We ran PET-OMat-S (machine-learned potential) on ZrSe [P63/mmc] and found that its volume per atom is 20.0 Å³/atom.
We ran PET-OMAD-S (machine-learned potential) on CsKNa2Mg4As4 [I4mm] and found that its volume per atom is 26.7 Å³/atom.
When MgAg2SiO4 [I-4] (at 8 GPa) is calculated with TASK (remark: doubtful), the reciprocal of the direction-averaged inverse hole effective mass is 2.500 m_e.
We ran DFT (r2SCAN) on BiLuH2O2S2 [Pm] and found that its E_form is -1.53 eV per atom.